DFT results

tetragonal lanthanum oxychloride (P4/nmm), at T = 600 K / r2SCAN / median phonon mean free path for heat conduction 5.5 nm / median velocity of the phonons responsible for heat conduction 2.5 km/s / median lifetime of the phonons responsible for heat conduction 2.6 ps
antifluorite lithium telluride, at T = 300 K / r2SCAN / median phonon mean free path for heat conduction 38 nm / median velocity of the phonons responsible for heat conduction 2.0 km/s / median lifetime of the phonons responsible for heat conduction 18 ps
FeIn2TeSe3 (P1), at 300 K / r2SCAN+rVV10 / median phonon mean free path for heat conduction 57 nm / median velocity of the phonons responsible for heat conduction 1.8 km/s / median lifetime of the phonons responsible for heat conduction 31 ps
CsPrHgSe3 (Cmcm), at T = 300 K / r2SCAN+rVV10 / median phonon mean free path for heat conduction 10 nm / median velocity of the phonons responsible for heat conduction 1.4 km/s / median lifetime of the phonons responsible for heat conduction 9.1 ps